Calculated properties

With HSE06, we obtain for the point defect H_i in alpha-quartz silica (P3_221, trigonal) (most stable configuration of each charge state) (remark: energies and stresses disagree on it; not checked against measurements) a pressure coefficient of the transition level's height above the valence band (+1/-1) of 64 meV/GPa and a pressure coefficient of the transition level's depth below the conduction band (+1/-1) of 41 meV/GPa.

Calculations on the V_La–V_O complex in rhombohedral lanthanum aluminate (most stable configuration of each charge state) with DD-r2SCAN (remark: rough, as the host's stress is far from linear; not checked against measurements) yield a pressure coefficient of the transition level's height above the valence band (0/-1) of -3 meV/GPa and a pressure coefficient of the transition level's depth below the conduction band (0/-1) of -5 meV/GPa.